Crystal	Symmetry	Method	Result
Co2AlGe	P4/mmm	r2SCAN	absorptive part of the interband relative permittivity at 3 eV 10; absorptive part of the interband relative permittivity at 5 eV 11
HfTi2TaN4	P2/m	r2SCAN	absorptive part of the interband relative permittivity at 3 eV 2.3; absorptive part of the interband relative permittivity at 5 eV 4.4
LaIr2B2N	I4/mmm	r2SCAN	absorptive part of the interband relative permittivity at 0.5 eV 18; absorptive part of the interband relative permittivity at 0.75 eV 14; absorptive part of the interband relative permittivity at 1 eV 10; absorptive part of the interband relative permittivity at 1.25 eV 11; absorptive part of the interband relative permittivity at 1.5 eV 11; absorptive part of the interband relative permittivity at 2 eV 13
La4Sb3O4	Amm2	r2SCAN	absorptive part of the interband relative permittivity at 3 eV 5.8; absorptive part of the interband relative permittivity at 5 eV 5.6